DFT results

Formula; Space group; Method; Bulk modulus in the Reuss approximation at 300 K computed with a machine-learned force field [GPa]
Tm3Ga2Ge3; Cmcm; a learned potential, Reuss's bound at 300 K, on a structure that the potential relaxed and DFT didn't; 81.1